Formula  Symmetry  System  Theory  Mean atomic volume [Å³ per atom]
KSr2ThCu3Zn  P3m1  -  r2SCAN+rVV10  31
SnGe₂I₆  Fdd2  -  r2SCAN+rVV10  38
MgCsSb  P4/nmm  -  r2SCAN+rVV10  36
V₂AlSe₄  P2₁/m  -  r2SCAN+rVV10  21
HfZr2Ga  P4/mmm  -  r2SCAN  20
W₇ZrCa₂₃PoO₄₈  P1̄  -  r2SCAN  13
Hf₂N₂Po  Immm  -  r2SCAN  20
Ga₁₆Hf₃₂O  I4̄2m  spin-unpolarized  r2SCAN  19